rhombohedral CsTe<sub>2</sub>O<sub>6</sub> [R-3m, rhombohedral], (0001) surface | DFT (r2SCAN) | surface formation energy 0.69 J/m²
phenacite-type Zn<sub>2</sub>GeO<sub>4</sub>, (3-1-21) surface | DFT (r2SCAN) | surface formation energy 1.12 J/m²
LiMg2InTe4 [I-42m], (110) surface | DFT (r2SCAN) | surface formation energy 0.36 J/m²
hexagonal YRu<sub>3</sub>Si<sub>2</sub> [P6/mmm, hexagonal], (21-31) surface | DFT (PBEsol) | surface formation energy 2.15 J/m²
orthorhombic NiOsO<sub>4</sub> [Cmmm, orthorhombic], (010) surface | DFT (r2SCAN) | surface formation energy 0.70 J/m²
rocksalt PbPo, (311) surface | r²SCAN+rVV10 | surface formation energy 0.43 J/m²
cubic W<sub>7</sub>Mo<sub>24</sub>Ge [Fm-3m, cubic], (331) surface | DFT (r2SCAN) | surface formation energy 3.24 J/m²
tetragonal Cu<sub>2</sub>CdSnTe<sub>4</sub> [I-42m, tetragonal], (112) surface | DFT (r2SCAN) (remark: may be polar) | surface formation energy 0.36 J/m²